[DFT-r2SCAN] CaCoSi in P4/nmm, #129: largest atom-resolved magnetic moment = 0.88 Bohr magnetons, saturation magnetization = 0.00 T, magnitude of the spin polarization at the Fermi level = 0.0 %, min(E_non-FM) − EFM = -24 meV per magnetic atom
[r²SCAN+U] Ni2F7 in Imma: net spin moment = 0.11 μB per atom